Q: What does r²SCAN give for monoclinic ZnGa2SnN4 in Pm, No. 6?
A: The bulk modulus B is 170 GPa.

Task: estimate the vdW-DF-C09 result for tetragonal Ti5In4 in I4/mmm, No. 139 (remark: doubtful: it includes the strain energy of another functional's geometry).
Answer: heat of formation -0.12 eV per atom

Q: What does PET-OMat-S+D3(BJ) (machine-learned potential) give for tetragonal LiAg2TaSe4 in I-4, No. 82 (-4.5% axial strain in the [100] direction)?
A: The E_strain is 3.153 meV/atom and the uniaxial stress σ (positive in tension) is -0.867 GPa.

Task: estimate the PBEsol result for orthorhombic Pd2FeCo in Imm2, No. 44.
Answer: net magnetization 1.33 Bohr magnetons per atom

Q: What does MACE-MPA-0 (machine-learned potential) give for tetragonal CaFeNiSi2 in I-4m2, No. 119 (-3% equibiaxial strain in (001))?
A: The cell volume per atom is 14.9 Å^3/atom.

Q: What does r²SCAN give for tetragonal BaCaPb in P4/nmm, No. 129?
A: The elastic stiffness coefficient c13 is 19.27 GPa, the elastic stiffness coefficient c33 is 45.93 GPa, the elastic stiffness coefficient c44 is 13.55 GPa, the ν_VRH is 0.248, the longitudinal sound velocity vl (polycrystalline) is 3.009 km/s and the transverse elastic wave velocity in the polycrystal is 1.742 km/s.

Task: estimate the WC result for PdPt2AsTe in P21/m (remark: doubtful: it includes the strain energy of another functional's geometry).
Answer: heat of formation -0.22 eV per atom

Task: estimate the PBEsol result for hexagonal CoPtFe6 in P-6m2, No. 187 (remark: not the ground state).
Answer: lowest ω_opt(Γ) (< 0 if imaginary) -76.57 cm-1